First-principles data

We ran revTPSS on Ga2TeS (P4/mmm) (remark: doubtful: it includes the strain energy of another functional's geometry) and found that its formation energy is -0.23 eV/atom.
When Co3C (R-3c) is calculated with DFT (r2SCAN), the mass per unit volume is 8.124 g/cm³, the average nearest-neighbor distance is 1.880 Å, the lattice parameter a is 4.585 Å, the cell length c is 12.72 Å and the avg. NN distance at the Co site (2 neighbors) is 1.880 Å. In experiments on Co3C (Pnma), the density is 8.07 g/cm³ (X-ray density).
We ran PET-MAD-S 1.6 (machine-learned potential) on Cs2F3IPd (Amm2) and found that its arithmetic mean of the Voigt and Reuss shear moduli is 11.25 GPa, its VRH-averaged elastic modulus E is 28.96 GPa, its ν_VRH is 0.287, its polycrystalline longitudinal elastic wave velocity v_l is 2.743 km/s, its S-wave velocity of the polycrystalline material is 1.500 km/s and its elastic Debye temperature θ_D is 167.3 K.
We ran hybrid DFT (HSE06) on AlAuTe2 (I-42d) and found that its average electron effective mass is 0.09 m_e.
We ran HSE12s on PdTa (P4/mmm) and found that its elastic Debye temperature θ_D is 295.4 K.
When Nb2PbS6 (P-31m) is calculated with hybrid DFT (HSE06), the formation energy is -0.82 eV/atom.
When Co4Cu4Ru (I4/mmm) is calculated with hybrid DFT (HSE06), the total magnetic moment per atom is 1.16 μB per atom.
When Ag2CdCsF5 (Immm) is calculated with PET-MAD-S 1.6 (machine-learned potential), the min. optical phonon freq. at Γ (imag. as negative) is 22.43 1/cm.
We ran TASK on C10H6Cl2N2S2 (P-1) and found that its computed band-gap energy is 3.17 eV.
When RbSe2Yb (R-3m) (-1% biaxial strain in the (0001) plane) is calculated with DFT (r2SCAN) (remark: 4f levels left out), the computed lowest direct bandgap is 3.111 eV.
We ran hybrid DFT (HSE06) on In2Ti2O7 (C2/m) (-1% biaxial strain in the (001) plane) and found that its lattice parameter a is 6.406 Å, its b-axis length is 8.990 Å, its cell length c is 5.253 Å, its mass per unit volume is 4.879 g/cm³, its average nearest-neighbor distance is 1.874 Å and its shortest Ti–neighbor distance in the first coordination shell is 1.785 Å.
We ran DFT (LDA) on BiInS3Sb2Te3 (Cm) (Cm order with 100% unlike pairs) (remark: doubtful: it includes the strain energy of another functional's geometry) and found that its formation energy is -0.26 eV/atom.
We ran hybrid DFT (HSE06) on TaTi5 (Amm2) and found that its computed band-gap energy is 0.00 eV.
When ordered Sr0.5Ca0.5N2 (C2) (at 6 GPa) is calculated with DFT-PBEsol, the near-Fermi-level density of states (DOS, window half-width ≈ 0.2 eV) is 0.396 states/eV per atom.
We ran DFT (LDA) on phosphorus(V) iodide (PI5) (P4/nmm) (remark: doubtful) and found that its near-Fermi-level density of states (DOS, window half-width ≈ 0.4 eV) is 0.747 states/eV per atom.
When CoIn2Yb (Cmcm) is calculated with DFT-PBEsol (remark: doubtful), the near-Fermi-level density of states (DOS, window half-width ≈ 0.2 eV) is 2.022 states/eV per atom.
When Cs2I6RbTl3 (C2/m) (-3.6% biaxial strain in the (001) plane, other dimensions held) is calculated with PBE0, the computed lowest direct bandgap is 4.549 eV.
When zirconium orthogermanate (ZrGeO4) (I4_1/amd) is calculated with SCAN+rVV10, the reciprocal of the direction-averaged inverse hole effective mass is 2.526 m_e.
When LiScPdGe (P4/nmm) is calculated with DFT (LDA) (remark: doubtful), the near-Fermi-level density of states (DOS, window half-width ≈ 0.4 eV) is 0.482 states/eV per atom.
When MgMnNi2N (P4/mmm) is calculated with MACE-MPA-0 (machine-learned potential), the formation energy is -0.23 eV/atom.
We ran HISS on Nb6Ti2Zr (C2/m) and found that its computed band-gap energy is 0.00 eV.
When Al2FeRh3 (P4/mmm) is calculated with rSCAN, the total magnetic moment per atom is 0.75 μB per atom.
When Cu3NiTi4 (Pmm2) is calculated with PET-OMat-S (machine-learned potential), the min. optical phonon freq. at Γ (imag. as negative) is 97.86 1/cm.
We ran hybrid DFT (HSE06) on ordered Cd0.6Hg0.4Se0.8Te0.2 (Imm2) and found that its volume per atom is 30.4 A^3/atom.